Simulation summary

| Compound | Case | Theory | Remark | Result |
|---|---|---|---|---|
| P6/mmm YSi2(10-10) on a Fm-3m NbN(100) substrate | - | r²SCAN+rVV10 | - | interfacial work of separation 1.52 J m-2; shortest nearest-neighbour distance across the interface 1.89 angstrom; ΔΦ (YSi2 relative to NbN) 1.35 eV |
| TiO2-terminated cubic perovskite-structured SrTiO3(001)/Pt(111) interface | - | r²SCAN+rVV10 | - | vertical distance across the interface 2.24 angstrom |
| I41/amd ZrSiO4(100) on Fm-3m CaF2(111) | - | r²SCAN+rVV10 with HSE06 band edges | - | valence band offset E_v(ZrSiO4) − E_v(CaF2) 1.34 eV; conduction band offset E_c(ZrSiO4) − E_c(CaF2) -1.66 eV |
| Si(111)/PtSi(110) heterointerface with Sb atoms occupying Si sites | 1.3×10¹⁴ per cm² | r2SCAN meta-GGA | an idealized interface; this method failed its lab check | relative energy E_rel on an interior Si lattice site (main interface site taken as zero) 1.10 eV; relative energy ΔE (Si site, Si atomic layer 6, main interface site = 0) 1.01 eV; dopant energy on the Si lattice site in the third Si atomic layer from the interface, relative to the primary interface site 0.79 eV; energy of the substitutional solute in the first atomic layer on the Si side, relative to the primary interface site 0.46 eV; energy on the Si site in the first atomic layer of PtSi relative to the main interface site 0.00 eV; energy difference ΔE (Si site in the bulk-like region of PtSi minus main interfacial site) 1.55 eV |
| La/O-terminated diamond(111) interface | - | r²SCAN with HSE06 band edges | this method failed its lab check | Schottky barrier height for electrons 4.36 eV; Schottky barrier height for holes 0.94 eV |
| Fddd TiGe2(001) on Pm-3m CsAu(110) | - | r²SCAN+rVV10 with HSE06 band edges | this method failed a lab check: a barrier's change between two metals on one substrate | Schottky barrier height for electrons -0.03 eV; Schottky barrier height for holes 1.10 eV |
| I-42m Cu2ZnGeSe4(101) covered by I4/mcm Zr2Ni(101) | - | r²SCAN+rVV10 with HSE06 band edges | this method failed a lab check: a barrier's change between two metals on one substrate | Schottky barrier height for electrons -0.07 eV; Schottky barrier height for holes 0.87 eV |
| P4/mmm MnPt(101) on a R3m MoS2(0001) substrate | - | r²SCAN+rVV10 | this method failed a lab check: work of separation | interfacial work of separation 0.97 J m-2 |
| Pca2_1 HfO2(210) on a P-6m2 WC(11-20) substrate | - | r²SCAN+rVV10 | this method missed its lab check | out-of-plane high-frequency dielectric constant of the film 4.70 |
| rock salt-structured CaO(110)/Cd(0001) interface | - | r²SCAN+rVV10 with HSE06 band edges | - | Schottky barrier height for electrons 1.95 eV |
| film of C2/c Nb2O5(100) on Pmc2_1 AlInN2(010) [wurtzite (10-10)] | - | r²SCAN+rVV10 with HSE06 band edges | - | valence band offset E_v(Nb2O5) − E_v(AlInN2) -1.40 eV; conduction band offset E_c(Nb2O5) − E_c(AlInN2) 0.19 eV |
| Cr/SiGe(110) interface | - | r2SCAN meta-GGA | - | interfacial energy γ 1.17 J m-2 |